First-principles data

| compound | system | functional | remark | transition level above valence band of amorphous InGaZnO4 (+3/+2) [eV] |
|---|---|---|---|---|
| near-interface N_O in a-SiO2/a-InGaZnO4 (model 2) | depth in a-InGaZnO4 = 6.4 Å, relative to interface 1 | TASK | one site in one model; a metastable level in HSE06; the glass itself may hold the carrier; includes a wider rearrangement of the stack; an unsure charge correction; the same calculation in HSE06 missed its lab check | 0.96 |